ZnBiP [I212121] by DFT (PBEsol) -> calculated bandgap energy 0.00 eV
Sc3Zn [I4/mmm] by r2SCAN meta-GGA -> calculated bandgap energy 0.00 eV
K3RbAg2Bi2 [Pm] by DFT-LDA -> calculated bandgap energy 0.97 eV
CdHg4STe4 [Imm2] by PBEsol+D3(BJ) -> calculated bandgap energy 0.00 eV
MgHgCdS3 [Imm2], cell parameters taken from MgHgZnS3 by HSE06 hybrid DFT -> calculated bandgap energy 2.24 eV
BaPdO3 [P6_3mc] by HSEsol+SOC -> calculated bandgap energy 3.27 eV
Cu2GaBS4 [I-4] by GW (G₀W₀@r2SCAN) -> calculated bandgap energy 2.64 eV
B2 magnesia by DD-r2SCANH -> calculated bandgap energy 5.76 eV [experiment: MgO (rock salt, Fm-3m): band gap = 7.7 eV]